Computed values

With ωB97M-V//ωB97X-D3(BJ), we obtain for gaseous Mo(NtBu)Cl2 (name: (tert-butylimido)dichloromolybdenum) (remark: a ground state's spin is unsure) a Mo 4d character of the excess-electron orbital in the relaxed anion of 73 %, a Mo 5s character of the excess-electron orbital in the relaxed anion of 24 % and a root-mean-square radius of the excess electron's orbital at the optimized anion geometry of 1.6 Å. With ωB97M-V//ωB97X-D3(BJ), we obtain for gaseous MoO2(NMe2)2 (name: bis(dimethylamido)dioxomolybdenum) a Mo 4d character of the excess-electron orbital in the relaxed anion of 61 %, an O 2p character of the excess-electron orbital in the relaxed anion of 18 %, a N 2p character of the excess-electron orbital in the relaxed anion of 10 % and a root-mean-square radius of the excess electron's orbital at the optimized anion geometry of 1.7 Å. With ωB97M-V//ωB97X-D3(BJ), we obtain for gaseous MoCl4(NCMe)2 (name: bis(acetonitrile)tetrachloromolybdenum) a Mo 4d character of the excess-electron orbital in the relaxed anion of 69 %, a Cl 3p character of the excess-electron orbital in the relaxed anion of 28 % and a root-mean-square radius of the excess electron's orbital at the optimized anion geometry of 1.7 Å. With ωB97M-V//ωB97X-D3(BJ), we obtain for gaseous Mo(NtBu)2Cl2 (name: bis(tert-butylimido)dichloromolybdenum) a Mo 4d character of the excess-electron orbital in the relaxed anion of 63 %, a Cl 3p character of the excess-electron orbital in the relaxed anion of 16 %, a N 2p character of the excess-electron orbital in the relaxed anion of 10 %, a portion of the geometry-optimised anion's extra-electron orbital falling outside the shells occupied in the free atoms of 6 % and a root-mean-square radius of the excess electron's orbital at the optimized anion geometry of 1.7 Å. With ωB97M-V//ωB97X-D3(BJ), we obtain for gaseous MoCl2(NMe2) (name: dichloro(dimethylamido)molybdenum) a Mo 4d character of the excess-electron orbital in the relaxed anion of 45 %, a N 2p character of the excess-electron orbital in the relaxed anion of 42 %, a H 1s character of the excess-electron orbital in the relaxed anion of 9 % and a root-mean-square radius of the excess electron's orbital at the optimized anion geometry of 1.9 Å. With ωB97M-V//ωB97X-D3(BJ), we obtain for gaseous MoCp2(NH2)2 (name: diamidobis(cyclopentadienyl)molybdenum) (remark: a ground state's spin is unsure) a Mo 4d character of the excess-electron orbital in the relaxed anion of 69 %, a C 2p character of the excess-electron orbital in the relaxed anion of 14 %, a N 2p character of the excess-electron orbital in the relaxed anion of 10 % and a root-mean-square radius of the excess electron's orbital at the optimized anion geometry of 1.8 Å. Calculations on gaseous MoCl(CO)3 (name: tricarbonylchloromolybdenum) with ωB97M-V//ωB97X-D3(BJ) yield a Mo 4d character of the excess-electron orbital in the relaxed anion of 64 %, an O 2p character of the excess-electron orbital in the relaxed anion of 20 %, a C 2p character of the excess-electron orbital in the relaxed anion of 12 % and a root-mean-square radius of the excess electron's orbital at the optimized anion geometry of 1.8 Å. With ωB97M-V//ωB97X-D3(BJ), we obtain for gaseous Mo(NtBu)(NMe2)2 (name: (tert-butylimido)bis(dimethylamido)molybdenum) a Mo 4d character of the excess-electron orbital in the relaxed anion of 64 %, a Mo 5s character of the excess-electron orbital in the relaxed anion of 31 % and a root-mean-square radius of the excess electron's orbital at the optimized anion geometry of 1.8 Å. Calculations on gaseous MoCpMe2 (name: (cyclopentadienyl)dimethylmolybdenum) with ωB97M-V//ωB97X-D3(BJ) (remark: a ground state's spin is unsure) yield a Mo 4d character of the excess-electron orbital in the relaxed anion of 75 %, a Mo 5s character of the excess-electron orbital in the relaxed anion of 13 %, a C 2p character of the excess-electron orbital in the relaxed anion of 10 % and a root-mean-square radius of the excess electron's orbital at the optimized anion geometry of 1.6 Å. Calculations on gaseous MoF2Cl2 (name: dichlorodifluoromolybdenum) with ωB97M-V//ωB97X-D3(BJ) yield a Mo 4d character of the excess-electron orbital in the relaxed anion of 66 %, a Cl 3p character of the excess-electron orbital in the relaxed anion of 27 % and a root-mean-square radius of the excess electron's orbital at the optimized anion geometry of 1.7 Å. With ωB97M-V//ωB97X-D3(BJ), we obtain for gaseous Mo(NtBu)(NH2)2 (name: diamido(tert-butylimido)molybdenum) a Mo 4d character of the excess-electron orbital in the relaxed anion of 63 %, a Mo 5s character of the excess-electron orbital in the relaxed anion of 34 % and a root-mean-square radius of the excess electron's orbital at the optimized anion geometry of 1.8 Å. With ωB97M-V//ωB97X-D3(BJ), we obtain for gaseous MoCl3 (name: molybdenum trichloride) a Mo 4d character of the excess-electron orbital in the relaxed anion of 65 %, a Cl 3p character of the excess-electron orbital in the relaxed anion of 30 % and a root-mean-square radius of the excess electron's orbital at the optimized anion geometry of 1.7 Å. Calculations on gaseous MoCl2(OH) (name: dichloro(hydroxo)molybdenum) with ωB97M-V//ωB97X-D3(BJ) yield a Mo 4d character of the excess-electron orbital in the relaxed anion of 67 %, a Cl 3p character of the excess-electron orbital in the relaxed anion of 15 %, a Mo 5s character of the excess-electron orbital in the relaxed anion of 9 % and a root-mean-square radius of the excess electron's orbital at the optimized anion geometry of 1.6 Å. Calculations on gaseous MoCl2Br2 (name: dibromodichloromolybdenum) with ωB97M-V//ωB97X-D3(BJ) yield a Mo 4d character of the excess-electron orbital in the relaxed anion of 62 %, a Br 4p character of the excess-electron orbital in the relaxed anion of 27 %, a Cl 3p character of the excess-electron orbital in the relaxed anion of 7 % and a root-mean-square radius of the excess electron's orbital at the optimized anion geometry of 1.9 Å. Calculations on gaseous MoCl2(PMe3)2 (name: dichlorobis(trimethylphosphine)molybdenum) with ωB97M-V//ωB97X-D3(BJ) (remark: a ground state's spin is unsure) yield a Mo 4d character of the excess-electron orbital in the relaxed anion of 67 %, a Cl 3p character of the excess-electron orbital in the relaxed anion of 10 %, a P 3p character of the excess-electron orbital in the relaxed anion of 6 %, a C 2p character of the excess-electron orbital in the relaxed anion of 5 %, a portion of the geometry-optimised anion's extra-electron orbital falling outside the shells occupied in the free atoms of 6 % and a root-mean-square radius of the excess electron's orbital at the optimized anion geometry of 1.9 Å. With ωB97M-V//ωB97X-D3(BJ), we obtain for gaseous MoO2Cl(OH) (name: chloro(hydroxo)dioxomolybdenum) a Mo 4d character of the excess-electron orbital in the relaxed anion of 63 %, an O 2p character of the excess-electron orbital in the relaxed anion of 19 %, a Cl 3p character of the excess-electron orbital in the relaxed anion of 7 %, a portion of the geometry-optimised anion's extra-electron orbital falling outside the shells occupied in the free atoms of 5 % and a root-mean-square radius of the excess electron's orbital at the optimized anion geometry of 1.5 Å. Calculations on gaseous MoO2I2 (name: diiododioxomolybdenum) with ωB97M-V//ωB97X-D3(BJ) yield a Mo 4d character of the excess-electron orbital in the relaxed anion of 58 %, an I 5p character of the excess-electron orbital in the relaxed anion of 20 %, an O 2p character of the excess-electron orbital in the relaxed anion of 16 %, a portion of the geometry-optimised anion's extra-electron orbital falling outside the shells occupied in the free atoms of 5 % and a root-mean-square radius of the excess electron's orbital at the optimized anion geometry of 1.9 Å. With ωB97M-V//ωB97X-D3(BJ), we obtain for gaseous MoMeCl2 (name: dichloro(methyl)molybdenum) a Mo 4d character of the excess-electron orbital in the relaxed anion of 75 %, a Cl 3p character of the excess-electron orbital in the relaxed anion of 18 % and a root-mean-square radius of the excess electron's orbital at the optimized anion geometry of 1.6 Å.